Calculated properties

We ran HSE06 ΔSCF on r2SCAN+rVV10 geometries on an N atom (in C12H30N4W; bonded to C and W) of reacted W(NtBu)2(NMe2)2 (turned into C12H31N4OW (with OH from the slab, on Hf and O)) on hydroxylated monoclinic HfO2(-111) surface (2.3 terminal OH/nm², 2.3 bridging OH/nm²) (adsorbate coverage of 0.57 per nm²) (remark: not checked against measurements; other products may be lower) and found that its core-level N 1s binding-energy shift (relative to N bonded to C and W in gaseous W(NtBu)2(NMe2)2) is 0.46 eV.

We ran rev-vdW-DF2 on RhCp(CO)2 adsorbed on Rh(211) precovered with 7.3 CO per nm² (1.78 nm² of surface per periodic cell) (remark: this method missed its lab check on clean surfaces; a bond is so stretched that an adsorbate may be little more than its pieces; it may split as it lands) and found that its ΔΔE_ads vs. clean surface (positive = weaker binding) is 1.32 eV.